DFT results

Task: estimate the LDA result for scheelite-type BaWO4 [I41/a].
Answer: formation energy -3.05 eV per atom
Experimentally, it has a formation enthalpy of -407 kcal/mol, or -2.94 eV/atom (298 K).

Task: estimate the MACE-MPA-0 (machine-learned potential) result for InMn₄Nb [F-43m].
Answer: formation energy -0.05 eV per atom

Q: What does r²SCAN give for ScKSeTe [R3m]?
A: The formation energy is -1.67 eV per atom.

Task: estimate the r²SCAN result for Sn₂HgPbSe₄ [Pmmm].
Answer: formation energy -0.40 eV per atom

Q: What does LDA give for Cd₃S₂Te [I-4m2]?
A: The formation energy is -0.55 eV per atom.

Q: What does GGA-PBEsol give for PdTi₂Sb₃ [P-4m2]?
A: The formation energy is -0.46 eV per atom.

Q: What does WC give for TiBaN₂ [P4/nmm]?
A: The formation energy is -1.38 eV per atom.

Q: What does r²SCAN give for ordered MgS₀.₅Te₀.₅ [R3m]?
A: The formation energy is -1.30 eV per atom.

Task: estimate the r²SCAN result for CuAgGa2Br8 [C2].
Answer: formation energy -0.92 eV per atom

Task: estimate the HSE result for LiNbO3-type FeTiO₃.
Answer: formation energy -2.55 eV per atom
Measurements on FeTiO3 (R-3) find a formation enthalpy of -295.55 kcal/mol, or -2.5633 eV/atom (298 K).

Q: What does PET-OMAD-S (machine-learned potential) give for Al₅InN₄As₂ [R3]?
A: The formation energy is -0.68 eV per atom.

Q: What does SCAN+rVV10 give for ZnCaLi₂Rb₂Se₄ [C222]?
A: The formation energy is -1.41 eV per atom.